Calculated properties

ordered Ga0.5Al1.5O3 [No. 148] by r²SCAN → ρ_calc 4.66 g/cm³, decomposition energy (negative if stable) 13 meV per atom, energy of cohesion 6.06 eV atom⁻¹
Nb4TlS2 [No. 139] by r²SCAN → ρ_calc 7.72 g/cm³, energy of cohesion 5.44 eV atom⁻¹, DOS at the Fermi level 0.821 per eV per atom
PbCu16Be7Ge8Te32 [No. 81] by PBEsol → ρ_calc 6.03 g/cm³, decomposition energy (negative if stable) 42 meV per atom, DOS at the Fermi level 0.14 per eV per atom
Rh4CuIn5 [No. 83] by r²SCAN+rVV10 → ρ_calc 10.70 g/cm³, decomposition energy (negative if stable) 58 meV per atom, energy of cohesion 4.47 eV atom⁻¹, DOS at the Fermi level 0.41 per eV per atom
La3Cu3Bi4 [I-43d] by r²SCAN+rVV10 → ρ_calc 9.52 g/cm³, decomposition energy (negative if stable) 8 meV per atom, energy of cohesion 4.31 eV atom⁻¹
ThGeO [No. 141] by r²SCAN → ρ_calc 9.61 g/cm³, decomposition energy (negative if stable) 8 meV per atom, energy of cohesion 6.65 eV atom⁻¹, DOS at the Fermi level 0.23 per eV per atom
Sc5Hf3N8 [R-3m] by r²SCAN → ρ_calc 7.92 g/cm³, decomposition energy (negative if stable) -7 meV per atom, energy of cohesion 7.00 eV atom⁻¹, DOS at the Fermi level 0.20 per eV per atom
Cu3Sc2AlO6 [No. 164] by r²SCAN → ρ_calc 4.74 g/cm³, decomposition energy (negative if stable) 75 meV per atom, energy of cohesion 5.79 eV atom⁻¹
LiZr3Ga2N [Fd-3m] by r²SCAN → ρ_calc 6.37 g/cm³, decomposition energy (negative if stable) 67 meV per atom, energy of cohesion 5.07 eV atom⁻¹, DOS at the Fermi level 0.63 per eV per atom
LiSi2BO6 [No. 122] by r²SCAN → ρ_calc 2.70 g/cm³, decomposition energy (negative if stable) 75 meV per atom, energy of cohesion 6.19 eV atom⁻¹
ordered TlBr0.25Cl0.75 [No. 229] by r²SCAN+rVV10 → ρ_calc 7.39 g/cm³, decomposition energy (negative if stable) 6 meV per atom, energy of cohesion 3.00 eV atom⁻¹
Ag15CuCd8Ge8Se32 [P-4] by HSEsol → ρ_calc 5.81 g/cm³, decomposition energy (negative if stable) -1 meV per atom
Na2Ni3Ge5 [No. 72] by r²SCAN+rVV10 → ρ_calc 6.13 g/cm³, decomposition energy (negative if stable) 72 meV per atom, energy of cohesion 3.91 eV atom⁻¹, DOS at the Fermi level 0.36 per eV per atom
NaPd5 [No. 191] by r²SCAN → ρ_calc 8.72 g/cm³, decomposition energy (negative if stable) 111 meV per atom, energy of cohesion 3.57 eV atom⁻¹, DOS at the Fermi level 0.78 per eV per atom
CuRh2Te4 [Fd-3m] by r²SCAN+rVV10 → ρ_calc 7.84 g/cm³, decomposition energy (negative if stable) 18 meV per atom, energy of cohesion 4.08 eV atom⁻¹, DOS at the Fermi level 0.45 per eV per atom
SrCu2Si [No. 59] by r²SCAN → ρ_calc 5.18 g/cm³, energy of cohesion 3.87 eV atom⁻¹, DOS at the Fermi level 0.28 per eV per atom